We ran r2SCAN on Y3AmS6 [P21/m] and found that its size of the spin moment per americium atom with spin-orbit interaction included is 5.72 μ_B and its total spin magnetization with SOC is 5.84 μB per formula unit.
When HfCoPt2 [I4/mmm] is calculated with r2SCAN, the average volume per atom is 15 Å³ per atom.